Calculations on the (001) surface of Ag3Sn4 (space group C2/m) (5.5 Å film) with HSE12s yield a density of states within about 0.2 eV of the Fermi level of 0.468 states/eV per atom. With PBEsol, we obtain for the rhombohedral BaSrPdAl (11-20) surface (space group R3m) (8.8 Å film) a density of states within about 0.2 eV of the Fermi level of 0.892 states/eV per atom.